DFT results

DFT-r2SCAN predicts that CuP4O11 (P-1) has a formation enthalpy of -2.0 eV per atom.